DFT results

* Ge4SiS6 in Cc, no. 9: DFT-HSE06 calculated bandgap energy 2.18 eV
* AgCd7 in P-6m2, no. 187: DFT-PBEsol magnetization M 0.00 μB per atom
* La2ZnNiO6 in P21/c, no. 14: r2SCAN+U with the gap of HSE06, with independent particles imaginary refractive index k of the film at 365 nm 2.12, 365 nm refractive index (RI) of the film 2.49
* Ag2HgGeS4 in Pc, no. 7, (100) surface: DFT-r2SCAN surface energy per unit area 0.33 J m⁻²
* Sc4Ni2In5 in P2/m, no. 10: DFT-r2SCAN modulus of rigidity (G) 44 GPa, Young's modulus 112 GPa
* HfMoGe in Pnma, no. 62: DFT-r2SCAN ratio of the second-largest to the largest principal plasma energy 0.99, α_sol (flat surface) 46 %, light transmittance τv of a layer of thickness 10 nm under daylight illumination 20 %, localised surface plasmon Q factor (−ε1/ε2) for 633 nm light 0.00, reflectance R at λ = 633 nm 50 %, variation of reflectance R with polarisation at 633 nm 3 points
* Cu7Zn9 in Pm-3m, no. 221: DFT (LDA) magnetization M 0.00 μB per atom
* Pb4RhSb3O13 in R3m, no. 160: DFT-r2SCAN compression modulus 148 GPa